Crystal	Space group	System	Theory	Remark	Substitution energy [eV]
Ge7Si7Sn2	Pm, #6	point defect Pb_Sn (next to 3 Ge and 1 Si), on 1 of 4 sublattice sites	r2SCAN+SOC	-	0.6
Cd5Zn2S7	P1	Hg substituting for Cd (site 5 of 5), 1 in 10	DFT-LDA	doubtful: it includes the strain energy of another functional's geometry	0.7
rock salt InP	Fm-3m, #225	point defect Te_P, on 1 of 27 sublattice sites	r2SCAN+rVV10+SOC	doubtful: it includes the strain energy of another functional's geometry	-0.3
Ca2Ge4Ir3Ni	C222, #21	point defect In_Ge (site 1 of 3), on 1 of 12 sublattice sites	DFT (PBEsol)	-	0.8
Al5S8	F-43m, #216	point defect P_S (3-fold site), on 1 of 32 sublattice sites	r2SCAN meta-GGA	-	0.2
In6N8SiZn	P-42m, #111	point defect Al_Si, on 1 of 4 sublattice sites	r2SCAN+rVV10	doubtful: it includes the strain energy of another functional's geometry	0.8
RuZn4	I4/m	Al substituting for Zn, 1 in 20	MACE-MPA-0 (machine-learned potential)	-	-0.7
La2O	P4/mmm, #123	point defect C_O, on 1 of 8 sublattice sites	HSE06 hybrid DFT	-	5.5
As3Ga7P4	Cm, #8	point defect S_As (site 2 of 3), on 1 of 9 sublattice sites	PET-OMat-S (machine-learned potential)	-	-0.2
Mg3Rh2Sc3	P-62m, #189	point defect Lu_Sc, on 1 of 9 sublattice sites	SevenNet-0 (machine-learned potential)	-	0.1
triclinic La2O9W2	-	point defect Bi_W (5-fold site), on 1 of 4 sublattice sites	AM05	doubtful: it includes the strain energy of another functional's geometry	7.4
CSnY3	Pm-3m, #221	point defect In_Sn, on 1 of 8 sublattice sites	MACE-MPA-0 (machine-learned potential)	-	0.5
A15 GeMo3	-	point defect Ta_Mo, on 1 of 24 sublattice sites	HSE06 hybrid DFT	-	-0.5
Co3N	P6322	Al substituting for Co, 1 in 18	SOGGA	doubtful: it includes the strain energy of another functional's geometry	-0.7
NbAu2	P6/mmm	Mn substituting for Nb, 1 in 9	MACE-MPA-0 (machine-learned potential)	-	1.0
Al2Ni3Sr	P6/mmm, #191	point defect Zn_Al, on 1 of 12 sublattice sites	vdW-DF-cx	doubtful: it includes the strain energy of another functional's geometry	0.6
O2PdRb2	Immm, #71	point defect S_O, on 1 of 14 sublattice sites	DFT-LDA	doubtful: it includes the strain energy of another functional's geometry	1.4
Mo5Si3	C2/c, #15	point defect Zr_Mo (6-fold site), on 1 of 20 sublattice sites	PET-OMat-S (machine-learned potential)	-	0.3
C3GeSi	R-3m, #166	point defect Al_Si, on 1 of 8 sublattice sites	r2SCAN meta-GGA	-	0.7
Pt2PdGe	Fmmm	Ag substituting for Pt (13-fold site), 1 in 16	DFT (PBEsol)	-	0.6
CaZn	P6_3/mmc, #194	point defect Mg_Zn (site 2 of 2), on 1 of 16 sublattice sites	DFT-LDA	doubtful: it includes the strain energy of another functional's geometry	0.8
Ge3Mg4Sr	P4/mmm, #123	point defect Ba_Sr, on 1 of 4 sublattice sites	SCAN+rVV10	doubtful: it includes the strain energy of another functional's geometry	-0.2
Ca2IrRuSn4	Amm2, #38	point defect Cu_Ir, on 1 of 4 sublattice sites	SevenNet-0 (machine-learned potential)	doubtful: it relaxed to a cell whose proportions differ from the given one's by over 8%	0.6
thortveitite-type Ge2O7Sc2	-	point defect Ru_Ge, on 1 of 6 sublattice sites	r2SCAN meta-GGA	-	4.0